DFT results

| Crystal | Space group | System | experimental value | Method | Remark | Result |
|---|---|---|---|---|---|---|
| Ir₃V | #221 | - | - | r²SCAN | - | density of states within about 0.4 eV of the Fermi level 0.589 states/eV per atom |
| Ir₂La₃Ca₂ | #12 | - | - | SevenNet-0 (machine-learned potential) | - | lowest optical phonon at the zone centre (negative if imaginary) 45.59 cm⁻¹ |
| ZnPd₄Y₂Si₃ | #115 | neutral Si vacancy (5-fold site), supercell of 30 atoms | - | HSE06 | - | density of states within about 0.4 eV of the Fermi level 0.405 states/eV per atom |
| cobalt | #191 | (0001) slab, 8.0 Å slab | bulk Co (phase not stated): band gap = 0 eV (a metal, no gap) | HISS | - | calculated band gap 0.00 eV |
| gold | #229 | (311) slab, 9.3 Å slab | Au (fcc, Fm-3m): mean surface energy = 1.4 J/m² (solid surface tension) | r2SCAN+SOC | doubtful: it includes the strain energy of another functional's geometry | surface energy 0.98 J/m2 |
| Al₃NiY₃Ge₂ | #157 | - | - | AM05 | - | density of states within about 0.4 eV of the Fermi level 0.452 states/eV per atom |
| HfTiZr2Se2O10 | Cm | - | - | HSE06+D3(BJ) | doubtful: it includes the strain energy of another functional's geometry | energy of mixing from HfZrSeO5 and TiZrSeO5 in the Pm structure -6.823 meV/atom |
| GaIn₂Mg₆ | #189 | - | - | r²SCAN | - | lattice constant a 8.036 Å; lattice constant c 3.484 Å; density 3.793 g/cm³; mean distance to the nearest neighbour 2.882 Å; shortest distance between two atoms 2.781 Å |